Calculated properties

## monoclinic Ti4TaNb3C8 (No. 12), neutral antisite Ta on the Ti sublattice (site 1 of 2), periodic cell with 48 atoms
HSE06 results
electronic DOS in a window of about ±0.4 eV centered on the Fermi energy: 0.255 states/eV per atom

## AlSCl, neutral vacant Al site in a sheet, 36-atom cell, chemical potentials of the pure elements
r2SCAN results
formation energy E_f: 6.70 eV

## monoclinic CdSn2ZnO4 (No. 6), N dopant on an O site (next to 1 Cd and 3 Sn), substituted fraction x = 1/16
r2SCAN+D3(BJ) results
unit-cell parameter a: 4.728 Å
cell parameter along the b axis: 3.288 Å
c: 7.751 Å
average nearest-neighbor distance at the 4-coordinate dopant site: 2.180 Å
change in average atomic volume: -0.502 %

## MgY8S4 (I4/m), (101) surface, 7.3 Å film
PBEsol results
electronic DOS in a window of about ±0.2 eV centered on the Fermi energy: 0.900 states/eV per atom

## tetragonal PdAu4Ag4(110) surface (No. 139), 12.2 Å thick film
HSE06 results
remark: doubtful: it includes the strain energy of another functional's geometry
E_surf: 0.92 J m⁻²

## trigonal Zr3IrGa5 (No. 157), neutral antisite Ir on the Zr sublattice, periodic cell with 27 atoms
r2SCAN results
electronic DOS in a window of about ±0.4 eV centered on the Fermi energy: 0.405 states/eV per atom

## monoclinic NaGaAs(001) surface (No. 12), 14.2 Å thick film
r2SCAN results
E_surf: 0.25 J m⁻²

## monoclinic MgZn6O7 (No. 8), Ag dopant on a Zn site (site 3 of 6), substituted fraction x = 1/18
HSE06 results
remark: doubtful
calculated largest eigenvalue gap in the neighborhood of the Fermi level: 1.185 eV

## orthorhombic ZrTiAu2In4 (No. 65)
PBEsol results
electronic DOS in a window of about ±0.4 eV centered on the Fermi energy: 0.479 states/eV per atom
energy relative to the composition-weighted average of TiAuIn2 and ZrAuIn2 in their P4/mmm forms: 5.188 meV per atom

## orthorhombic YScInN3(010) surface (No. 59), 11.8 Å thick film
HISS results
calculated direct band gap: 3.080 eV

## rock-salt CdS, Gd dopant on a Cd site, substituted fraction x = 1/16
WC results
remark: doubtful
net spin magnetic moment per cell: 6.819 μ_B
maximum local spin moment: 6.891 μ_B

## FeIr2Pt, slab cut parallel to the (100) plane, ca. 8 Å thick, outermost iron exchanged for manganese
PBEsol+DMFT results
max. long-lived d moment (PM state): 3.867 μ_B
instantaneous d-shell moment (maximum over sites): 3.977 μ_B

## triclinic Hf2NiP (No. 2)
r2SCAN results
unit-cell parameter a: 3.573 Å
cell parameter along the b axis: 5.157 Å
c: 7.405 Å

## Zr3Ru2Si4 (C2/m)
PET-MAD-S 1.6 (machine-learned potential) results
lowest ω_opt(Γ) (< 0 if imaginary): 115.1 1/cm

## orthorhombic Cd2OSe(100) surface (No. 62), 12.0 Å thick film
r2SCAN results
ionization potential (IP): 5.11 eV

## hexagonal Sc6ZnBi2(10-10) surface (No. 189), 6.7 Å thick film
r2SCAN+D3(BJ)-ATM+SOC results
WF: 3.40 eV

## tetragonal Cs5AgBr4 (No. 139)
r2SCAN results
average electron effective mass: 0.45 mₑ

## cubic Ni3Sb(111) surface (No. 221), 8.5 Å thick film
r2SCAN results
average nearest-neighbor distance: 2.537 Å
height difference between the highest and lowest nuclei in the film: 6.813 Å
shortest nearest-neighbor distance: 2.518 Å

## hexagonal Au3Ag2In (No. 187)
r2SCAN results
unit-cell parameter a: 2.997 Å
c: 14.15 Å
mass density: 13.90 g/cm3
average nearest-neighbor distance: 2.901 Å
shortest nearest-neighbor distance: 2.877 Å

## AcOH (R-3m), P substituting for O, 1 in 8
HSE06 results
remark: doubtful: differences from other cells or methods may come from unequal k-meshes, smearings or other settings
maximum local spin moment: 0.335 μ_B

## Hf3Cr2C2N3 (R3m), S substituting for N (site 1 of 3), 1 in 12
r2SCAN results
electronic DOS in a window of about ±0.4 eV centered on the Fermi energy: 0.342 states/eV per atom
spin polarization P close to the Fermi level: 22.76 %
maximum local spin moment: 2.484 μ_B

## FeSN (Pmn21)
MACE-MPA-0 (machine-learned potential) results
remark: doubtful: the cell and its end members may not have kept one structure
energy relative to the composition-weighted average of FeN2 and FeS2 in their Pnnm forms: 319.1 meV per atom

## monoclinic Tl4ZrSe4 (No. 12), nanosheet, 1L
TM results
ionization potential (IP): 4.58 eV

## triclinic Hf3ZrS3Se5 (No. 1), Br dopant on a Se site (site 1 of 5), substituted fraction x = 1/10
r2SCAN results
remark: doubtful: it includes the strain energy of another functional's geometry
ΔE_sub: -0.01 eV